AgCuAl$_2$S$_4$ (#82)
functional: r²SCAN
shear modulus: 28 GPa
E-modulus: 76 GPa

K$_3$(SH)$_2$(SeH) (#2)
functional: r²SCAN
shear modulus: 7 GPa
E-modulus: 18 GPa